Relaxed structures from a DFT study of interstitial C at the Lomer edge dislocation in Ge (Fd-3m)

They can include metastable forms and reference structures, such as a clean host or a free molecule. Learned potentials proposed many of the starting structures, and made any amorphous part.

The defect in the dipole's cell (CGe560, charge +1), relaxed in r2SCAN:
561
Lattice="19.962 -20.1924 -2.0262 19.9653 20.1924 1.9898 0 0 16.0607" pbc="T T T"
Ge 20.045 -18.034 -0.018
Ge 22.15 -16.596 -0.022
Ge 18.182 -16.529 -0.017
Ge 20.495 -12.268 -0.02
Ge 24.49 -12.296 -0.025
Ge 16.594 -12.202 -0.016
Ge 12.661 -12.075 -0.012
Ge 26.557 -10.888 -0.028
Ge 10.645 -10.756 -0.009
Ge 14.668 -10.757 -0.015
Ge 18.567 -10.787 -0.017
Ge 22.504 -10.822 -0.024
Ge 8.642 -6.772 -0.008
Ge 12.642 -6.771 -0.012
Ge 16.525 -6.605 -0.016
Ge 28.426 -6.571 -0.04
Ge 32.788 -6.554 -0.027
Ge 20.405 -6.487 -0.022
Ge 24.447 -6.45 -0.026
Ge 10.642 -5.478 -0.009
Ge 30.598 -5.42 -0.038
Ge 6.775 -5.266 -0.007
Ge 14.511 -5.266 -0.012
Ge 18.365 -5.055 -0.019
Ge 22.35 -5.033 -0.023
Ge 26.429 -4.958 -0.028
Ge 34.796 -4.956 -0.03
C 30.535 -3.57 -0.022
Ge 9.396 -1.317 -0.01
Ge 11.889 -1.317 -0.009
Ge 5.632 -0.826 -0.004
Ge 15.652 -0.826 -0.016
Ge 1.601 -0.746 -0.002
Ge 19.687 -0.746 -0.019
Ge 23.731 -0.682 -0.022
Ge 37.49 -0.68 -0.036
Ge 27.775 -0.481 -0.027
Ge 33.449 -0.482 -0.029
Ge 30.602 -2.918 1.776
Ge 19.679 -19.443 1.988
Ge 22.33 -15.166 1.988
Ge 18.364 -15.119 1.993
Ge 24.419 -13.754 1.986
Ge 20.401 -13.692 1.989
Ge 16.524 -13.57 1.993
Ge 10.643 -9.42 1.997
Ge 14.667 -9.417 1.992
Ge 18.568 -9.393 1.99
Ge 22.504 -9.369 1.983
Ge 26.533 -9.412 2
Ge 30.609 -9.409 1.99
Ge 8.627 -8.101 2
Ge 12.661 -8.1 1.996
Ge 16.596 -7.975 1.992
Ge 28.553 -7.951 2.032
Ge 20.496 -7.915 1.986
Ge 24.506 -7.923 1.983
Ge 10.642 -4.177 1.998
Ge 6.865 -3.906 2
Ge 14.42 -3.906 1.995
Ge 18.176 -3.638 1.987
Ge 22.167 -3.594 1.983
Ge 26.298 -3.481 1.98
Ge 34.928 -3.481 1.978
Ge 8.869 -2.604 1.997
Ge 12.416 -2.605 1.999
Ge 5.186 -2.222 2.003
Ge 16.1 -2.221 1.992
Ge 20.057 -2.153 1.989
Ge 24.087 -2.105 1.981
Ge 37.135 -2.104 1.967
Ge 28.183 -1.853 1.996
Ge 33.037 -1.857 1.992
Ge 8.272 1.961 2.001
Ge 13.015 1.961 1.995
Ge 4.102 2.105 2.005
Ge 17.187 2.105 1.991
Ge 21.209 2.156 1.988
Ge 25.142 2.252 1.99
Ge 36.08 2.253 1.979
Ge 28.842 2.625 1.982
Ge 32.382 2.624 1.984
Ge 10.642 3.225 1.998
Ge 6.299 3.484 2
Ge 14.988 3.483 1.996
Ge 19.103 3.594 1.993
Ge 23.074 3.661 1.991
Ge 26.836 3.924 1.983
Ge 34.387 3.924 1.979
Ge 30.612 4.2 1.983
Ge 8.613 7.792 1.998
Ge 12.678 7.791 1.997
Ge 16.763 7.896 1.995
Ge 20.76 7.923 1.991
Ge 24.659 7.989 1.985
Ge 28.593 8.117 1.982
Ge 10.645 9.282 1.997
Ge 14.694 9.304 1.997
Ge 18.749 9.368 1.994
Ge 22.686 9.405 1.987
Ge 26.586 9.434 1.985
Ge 24.727 13.586 1.985
Ge 16.812 13.74 1.994
Ge 20.85 13.703 1.991
Ge 22.889 15.136 1.988
Ge 18.907 15.159 1.991
Ge 30.608 -4.733 3.787
Ge 20.043 -18.037 3.998
Ge 22.148 -16.598 3.995
Ge 18.181 -16.531 4.003
Ge 20.497 -12.265 3.995
Ge 24.488 -12.295 4
Ge 16.595 -12.201 4
Ge 12.662 -12.071 4.002
Ge 26.556 -10.886 4.01
Ge 10.645 -10.754 4.005
Ge 14.67 -10.755 4
Ge 18.568 -10.786 3.998
Ge 22.506 -10.818 3.993
Ge 8.642 -6.771 4.007
Ge 12.642 -6.771 4.002
Ge 16.524 -6.605 3.999
Ge 20.403 -6.487 3.992
Ge 24.437 -6.449 3.987
Ge 28.57 -6.311 3.951
Ge 32.649 -6.31 3.952
Ge 10.642 -5.478 4.005
Ge 6.775 -5.266 4.008
Ge 14.511 -5.266 4.003
Ge 18.363 -5.054 3.996
Ge 22.345 -5.029 3.991
Ge 26.412 -4.956 3.98
Ge 34.807 -4.957 3.975
Ge 9.396 -1.317 4.005
Ge 11.889 -1.318 4.007
Ge 5.632 -0.827 4.011
Ge 15.652 -0.826 4
Ge 1.6 -0.747 4.013
Ge 19.689 -0.747 3.996
Ge 23.732 -0.688 3.992
Ge 37.489 -0.687 3.979
Ge 27.782 -0.496 4.015
Ge 33.444 -0.498 4.006
Ge 7.861 0.547 4.009
Ge 13.424 0.547 4.003
Ge 3.756 0.689 4.012
Ge 17.532 0.689 4
Ge 21.575 0.748 3.995
Ge 25.578 0.866 4.006
Ge 35.647 0.868 3.995
Ge 29.363 1.333 3.991
Ge 31.863 1.332 3.992
Ge 10.645 4.756 4.008
Ge 6.431 4.942 4.01
Ge 14.859 4.941 4.005
Ge 18.923 5.026 4.002
Ge 22.891 5.071 3.999
Ge 26.744 5.282 3.991
Ge 34.477 5.282 3.987
Ge 30.611 5.498 3.99
Ge 8.59 6.284 4.011
Ge 12.698 6.283 4.009
Ge 16.831 6.436 4.007
Ge 20.853 6.499 4.001
Ge 24.731 6.621 3.993
Ge 28.611 6.789 3.991
Ge 32.612 6.79 3.987
Ge 14.723 10.779 4.026
Ge 18.75 10.822 3.999
Ge 22.686 10.799 3.994
Ge 26.585 10.774 3.991
Ge 24.658 12.217 3.992
Ge 16.749 12.267 4.003
Ge 20.757 12.275 3.997
Ge 19.09 16.598 3.998
Ge 23.076 16.553 3.996
Ge 21.198 18.039 3.994
Ge 12.704 12.241 4.061
Ge 30.612 -3.235 5.918
Ge 19.672 -19.446 6.004
Ge 22.329 -15.166 6.005
Ge 18.368 -15.115 6.005
Ge 24.419 -13.753 6.006
Ge 20.404 -13.688 6.003
Ge 16.525 -13.57 6.008
Ge 10.643 -9.419 6.012
Ge 14.668 -9.416 6.007
Ge 18.57 -9.392 6.005
Ge 22.51 -9.363 5.999
Ge 26.577 -9.344 5.992
Ge 30.609 -9.344 5.991
Ge 8.626 -8.101 6.015
Ge 12.661 -8.1 6.011
Ge 16.597 -7.974 6.008
Ge 20.499 -7.913 6.001
Ge 24.511 -7.915 5.996
Ge 28.594 -7.82 5.982
Ge 10.642 -4.178 6.013
Ge 6.866 -3.906 6.016
Ge 14.42 -3.906 6.011
Ge 18.175 -3.639 6.003
Ge 22.163 -3.596 5.998
Ge 26.282 -3.492 5.99
Ge 34.939 -3.492 5.987
Ge 8.869 -2.604 6.012
Ge 12.416 -2.606 6.014
Ge 5.186 -2.223 6.018
Ge 16.1 -2.221 6.007
Ge 20.056 -2.154 6.004
Ge 24.083 -2.108 5.998
Ge 37.137 -2.108 5.984
Ge 28.239 -1.951 5.985
Ge 32.982 -1.95 5.98
Ge 8.271 1.96 6.018
Ge 13.016 1.96 6.012
Ge 4.101 2.104 6.021
Ge 17.187 2.104 6.008
Ge 21.21 2.154 6.004
Ge 25.144 2.245 6.013
Ge 36.079 2.246 6.002
Ge 28.84 2.625 5.995
Ge 32.382 2.625 5.996
Ge 10.642 3.224 6.016
Ge 6.298 3.484 6.018
Ge 14.988 3.482 6.014
Ge 19.104 3.593 6.01
Ge 23.075 3.659 6.011
Ge 26.834 3.922 5.999
Ge 34.389 3.922 5.995
Ge 30.612 4.2 5.999
Ge 8.615 7.798 6.022
Ge 12.677 7.798 6.02
Ge 16.766 7.895 6.021
Ge 20.757 7.927 6.005
Ge 24.659 7.991 6
Ge 28.592 8.12 5.997
Ge 10.646 9.294 6.032
Ge 14.698 9.303 6.034
Ge 18.747 9.372 6.009
Ge 22.686 9.406 6.002
Ge 26.585 9.436 6
Ge 24.728 13.587 6
Ge 16.82 13.741 6.007
Ge 20.851 13.704 6.004
Ge 22.89 15.137 6.003
Ge 18.909 15.162 6.004
Ge 20.04 -18.039 8.011
Ge 22.144 -16.602 8.007
Ge 18.179 -16.532 8.006
Ge 20.5 -12.262 8.01
Ge 24.504 -12.274 8.005
Ge 16.596 -12.2 8.014
Ge 12.662 -12.071 8.017
Ge 10.645 -10.754 8.02
Ge 14.67 -10.754 8.016
Ge 18.57 -10.785 8.013
Ge 22.508 -10.815 8.006
Ge 26.575 -10.849 8.003
Ge 8.642 -6.772 8.023
Ge 12.642 -6.771 8.018
Ge 16.524 -6.605 8.015
Ge 20.403 -6.486 8.009
Ge 24.439 -6.447 8.005
Ge 28.566 -6.306 8.001
Ge 32.653 -6.306 8.002
Ge 10.642 -5.478 8.021
Ge 6.775 -5.267 8.023
Ge 14.511 -5.266 8.019
Ge 18.363 -5.054 8.012
Ge 22.346 -5.029 8.008
Ge 26.411 -4.95 8.004
Ge 34.807 -4.951 7.999
Ge 30.609 -4.758 8.005
Ge 9.396 -1.318 8.02
Ge 11.889 -1.318 8.022
Ge 5.63 -0.828 8.026
Ge 15.654 -0.827 8.015
Ge 1.596 -0.749 8.029
Ge 19.692 -0.748 8.011
Ge 23.738 -0.692 8.008
Ge 37.482 -0.692 7.995
Ge 27.844 -0.546 8.005
Ge 33.378 -0.547 8
Ge 7.859 0.545 8.024
Ge 13.426 0.545 8.018
Ge 3.753 0.687 8.028
Ge 17.534 0.687 8.014
Ge 21.581 0.745 8.011
Ge 25.607 0.835 8.008
Ge 35.615 0.836 7.997
Ge 29.365 1.333 8.001
Ge 31.858 1.332 8.002
Ge 10.645 4.758 8.024
Ge 6.431 4.944 8.027
Ge 14.859 4.943 8.022
Ge 18.924 5.025 8.02
Ge 22.885 5.077 8.011
Ge 26.744 5.283 8.004
Ge 34.477 5.284 8
Ge 30.611 5.504 8.002
Ge 8.59 6.288 8.029
Ge 12.698 6.287 8.027
Ge 16.833 6.436 8.027
Ge 20.849 6.504 8.014
Ge 24.731 6.621 8.008
Ge 28.61 6.792 8.005
Ge 32.613 6.793 8
Ge 14.678 10.847 8.015
Ge 18.745 10.826 8.016
Ge 22.684 10.8 8.009
Ge 26.584 10.775 8.007
Ge 24.657 12.217 8.008
Ge 16.744 12.276 8.016
Ge 20.754 12.278 8.012
Ge 12.66 12.372 8.007
Ge 19.092 16.595 8.013
Ge 23.077 16.552 8.011
Ge 21.198 18.038 8.01
Ge 19.678 -19.444 10.02
Ge 22.328 -15.167 10.01
Ge 18.364 -15.118 10.016
Ge 24.417 -13.755 10.002
Ge 20.4 -13.691 10.014
Ge 16.523 -13.57 10.021
Ge 10.643 -9.42 10.028
Ge 14.668 -9.417 10.023
Ge 18.569 -9.392 10.021
Ge 22.509 -9.364 10.014
Ge 26.577 -9.345 10.014
Ge 30.608 -9.345 10.012
Ge 8.626 -8.101 10.031
Ge 12.661 -8.1 10.026
Ge 16.597 -7.974 10.023
Ge 20.499 -7.913 10.018
Ge 24.51 -7.916 10.013
Ge 28.594 -7.821 10.02
Ge 10.642 -4.179 10.028
Ge 6.865 -3.907 10.031
Ge 14.419 -3.907 10.026
Ge 18.175 -3.639 10.018
Ge 22.163 -3.596 10.016
Ge 26.281 -3.491 10.016
Ge 34.939 -3.493 10.013
Ge 8.869 -2.605 10.028
Ge 12.415 -2.606 10.03
Ge 5.186 -2.223 10.034
Ge 16.1 -2.222 10.023
Ge 20.056 -2.154 10.02
Ge 24.081 -2.108 10.019
Ge 37.136 -2.108 10.005
Ge 28.238 -1.95 10.025
Ge 32.982 -1.951 10.022
Ge 8.271 1.959 10.031
Ge 13.017 1.958 10.025
Ge 4.099 2.103 10.035
Ge 17.189 2.103 10.021
Ge 21.214 2.151 10.018
Ge 25.143 2.245 10.002
Ge 36.076 2.245 9.993
Ge 28.841 2.626 10.007
Ge 32.382 2.624 10.008
Ge 10.643 3.221 10.028
Ge 6.297 3.481 10.03
Ge 14.99 3.479 10.026
Ge 19.109 3.588 10.023
Ge 23.075 3.66 10.013
Ge 26.834 3.922 10.01
Ge 34.388 3.922 10.005
Ge 30.612 4.2 10.004
Ge 8.621 7.817 10.029
Ge 12.671 7.817 10.027
Ge 16.749 7.917 10.025
Ge 20.754 7.928 10.021
Ge 24.657 7.991 10.014
Ge 28.592 8.121 10.012
Ge 10.645 9.327 10.028
Ge 14.676 9.344 10.026
Ge 18.744 9.375 10.024
Ge 22.684 9.407 10.017
Ge 26.584 9.436 10.015
Ge 24.728 13.586 10.016
Ge 16.818 13.744 10.025
Ge 20.85 13.704 10.021
Ge 22.889 15.136 10.018
Ge 18.909 15.162 10.021
Ge 30.611 -3.236 10.093
Ge 20.044 -18.034 12.025
Ge 22.149 -16.597 12.021
Ge 18.182 -16.529 12.024
Ge 20.496 -12.266 12.024
Ge 24.486 -12.298 12.008
Ge 16.594 -12.202 12.03
Ge 12.661 -12.074 12.032
Ge 26.552 -10.892 11.993
Ge 10.645 -10.756 12.035
Ge 14.668 -10.757 12.031
Ge 18.567 -10.787 12.028
Ge 22.504 -10.82 12.02
Ge 8.642 -6.772 12.039
Ge 12.642 -6.771 12.034
Ge 16.524 -6.606 12.031
Ge 20.402 -6.487 12.025
Ge 24.436 -6.451 12.022
Ge 10.642 -5.479 12.037
Ge 6.775 -5.267 12.039
Ge 14.511 -5.266 12.034
Ge 18.363 -5.054 12.027
Ge 22.345 -5.03 12.025
Ge 26.41 -4.957 12.027
Ge 34.806 -4.957 12.024
Ge 9.396 -1.318 12.036
Ge 11.889 -1.319 12.037
Ge 5.631 -0.828 12.042
Ge 15.653 -0.827 12.03
Ge 1.599 -0.748 12.044
Ge 19.689 -0.748 12.027
Ge 23.732 -0.689 12.025
Ge 37.487 -0.687 12.011
Ge 27.779 -0.495 11.995
Ge 33.439 -0.5 11.996
Ge 7.86 0.546 12.039
Ge 13.425 0.545 12.033
Ge 3.755 0.687 12.043
Ge 17.532 0.688 12.03
Ge 21.577 0.746 12.028
Ge 25.576 0.867 12.009
Ge 35.643 0.866 12
Ge 29.362 1.333 12.011
Ge 31.861 1.332 12.012
Ge 10.645 4.758 12.032
Ge 6.431 4.944 12.034
Ge 14.859 4.943 12.029
Ge 18.925 5.025 12.025
Ge 22.891 5.071 12.022
Ge 26.743 5.282 12.017
Ge 34.477 5.283 12.013
Ge 30.611 5.499 12.012
Ge 8.59 6.287 12.028
Ge 12.698 6.287 12.027
Ge 16.833 6.437 12.024
Ge 20.853 6.5 12.026
Ge 24.731 6.622 12.022
Ge 28.611 6.789 12.018
Ge 32.612 6.79 12.013
Ge 14.678 10.847 12.038
Ge 18.745 10.826 12.031
Ge 22.684 10.8 12.025
Ge 26.584 10.774 12.023
Ge 24.657 12.217 12.023
Ge 16.743 12.276 12.033
Ge 20.754 12.277 12.028
Ge 12.659 12.372 12.047
Ge 19.091 16.595 12.031
Ge 23.076 16.552 12.027
Ge 21.197 18.037 12.026
Ge 28.567 -6.314 12.051
Ge 32.65 -6.313 12.052
Ge 30.607 -4.739 12.222
Ge 19.682 -19.441 14.034
Ge 22.33 -15.165 14.029
Ge 18.365 -15.118 14.034
Ge 24.419 -13.754 14.024
Ge 20.401 -13.691 14.031
Ge 16.523 -13.571 14.037
Ge 10.643 -9.421 14.043
Ge 14.667 -9.418 14.038
Ge 18.567 -9.394 14.036
Ge 22.503 -9.369 14.03
Ge 26.528 -9.419 14
Ge 30.609 -9.41 14.012
Ge 8.627 -8.102 14.046
Ge 12.66 -8.101 14.042
Ge 16.595 -7.976 14.038
Ge 28.546 -7.962 13.962
Ge 20.495 -7.916 14.032
Ge 24.505 -7.925 14.026
Ge 10.642 -4.178 14.044
Ge 6.865 -3.906 14.046
Ge 14.42 -3.906 14.041
Ge 18.176 -3.638 14.034
Ge 22.166 -3.594 14.031
Ge 26.293 -3.483 14.026
Ge 34.926 -3.481 14.023
Ge 8.869 -2.604 14.043
Ge 12.416 -2.606 14.045
Ge 5.186 -2.223 14.049
Ge 16.1 -2.221 14.039
Ge 20.057 -2.153 14.036
Ge 24.086 -2.105 14.037
Ge 37.135 -2.104 14.023
Ge 28.177 -1.854 14.011
Ge 33.033 -1.86 14.013
Ge 8.271 1.961 14.045
Ge 13.015 1.96 14.039
Ge 4.102 2.105 14.049
Ge 17.187 2.105 14.035
Ge 21.209 2.156 14.032
Ge 25.142 2.251 14.024
Ge 36.08 2.254 14.014
Ge 28.842 2.625 14.019
Ge 32.381 2.624 14.02
Ge 10.642 3.224 14.04
Ge 6.298 3.484 14.043
Ge 14.988 3.483 14.038
Ge 19.103 3.594 14.036
Ge 23.074 3.661 14.032
Ge 26.836 3.924 14.025
Ge 34.387 3.924 14.02
Ge 30.612 4.2 14.02
Ge 8.614 7.797 14.035
Ge 12.677 7.797 14.034
Ge 16.766 7.895 14.03
Ge 20.759 7.924 14.035
Ge 24.659 7.99 14.03
Ge 28.593 8.117 14.026
Ge 10.646 9.293 14.023
Ge 14.697 9.304 14.019
Ge 18.748 9.371 14.036
Ge 22.686 9.405 14.032
Ge 26.586 9.434 14.03
Ge 24.728 13.586 14.031
Ge 16.819 13.741 14.043
Ge 20.851 13.704 14.037
Ge 22.889 15.136 14.034
Ge 18.909 15.162 14.039
Ge 30.594 -2.921 14.24
Ge 13.424 0.547 16.048
Ge 17.531 0.689 16.044
Ge 21.572 0.75 16.041
Ge 25.575 0.873 16.038
Ge 35.647 0.874 16.026
Ge 29.363 1.341 16.031
Ge 31.862 1.34 16.032
Ge 10.645 4.756 16.049
Ge 14.859 4.941 16.046
Ge 18.923 5.026 16.044
Ge 22.89 5.072 16.041
Ge 26.744 5.281 16.034
Ge 34.476 5.282 16.03
Ge 30.611 5.495 16.032
Ge 8.589 6.283 16.047
Ge 12.698 6.283 16.045
Ge 16.831 6.436 16.045
Ge 20.853 6.499 16.043
Ge 24.732 6.62 16.038
Ge 28.612 6.788 16.035
Ge 32.611 6.789 16.03
Ge 14.723 10.779 16.029
Ge 18.751 10.82 16.047
Ge 22.686 10.798 16.04
Ge 26.585 10.773 16.038
Ge 12.703 12.243 15.998
Ge 24.658 12.216 16.038
Ge 16.748 12.267 16.046
Ge 20.757 12.275 16.043
Ge 19.089 16.597 16.046
Ge 23.076 16.552 16.042
Ge 21.197 18.038 16.042
Ge 7.861 0.548 16.054
Ge 3.756 0.69 16.057
Ge 6.43 4.942 16.052
